Calculated properties

[r2SCAN with spin–orbit coupling] GaSiS3 (space group P-31m), holes: maximum S²σ/τ at 300 K = 21 ×10¹⁰ W/(m K² s), maximum S²σ/τ at 600 K = 36 ×10¹⁰ W/(m K² s), maximum S²σ/τ at 900 K = 46 ×10¹⁰ W/(m K² s)
[HSE06 with spin–orbit coupling] WMoSe4 (space group P-6m2), conduction electrons: maximum S²σ/τ at 300 K = 22 ×10¹⁰ W/(m K² s), maximum S²σ/τ at 600 K = 59 ×10¹⁰ W/(m K² s), maximum S²σ/τ at 900 K = 87 ×10¹⁰ W/(m K² s)